DFT results

amorphous In2O3, O atom (bonded to 4 In; 3.48 Å from the defect) (the lower in coupling of 2 such) at an O vacancy (charge +2; the missing O was bonded to 3 In; nearest metals In at 2.2 Å, In at 2.3 Å, In at 2.4 Å, In at 3.1 Å and In at 3.2 Å) by LAK on r²SCAN geometries (remark: such values missed their lab check; a learned potential made the glass) -> C_Q(¹⁷O) -2.36 MHz
Cu [Fm-3m, no. 225], random distribution of Ar on the Cu sublattice, 5.8 defects per 100 lattice sites, static lattice, directionally averaged by LDA + Kubo-Greenwood on PBEsol geometries (remark: the lattice partly rebuilt itself on relaxing; a cell changed shape, which a film might not allow) -> residual electrical resistivity 30.9 μΩ cm, ratio of residual resistivity ρ0 to defect content 5.4 μΩ cm per % of sites
NbSi2 [P6222, no. 180], zinc replacing silicon by DFT-r2SCAN (remark: not checked against measurements) -> Zn impurity formation energy, referenced to bulk Zn and bulk Si 0.83 eV
α-cristobalite SiO2(101) with 4.9 single silanols per nm², band of the O-H stretch of OH bonded to Si (one mode per cell) at the reacting site before the step O-SiMe3* + HfCl4 → O-HfCl3* + SiMe3Cl (earlier: SiMe3(NMe2) binds at O-H and loses NMe2 as HNMe2), 1.6 nm² cell by DFT-PBEsol (remark: not checked against measurements; rough, from few k-points) -> total in-plane IR intensity per cell (both components added) 250 km/mol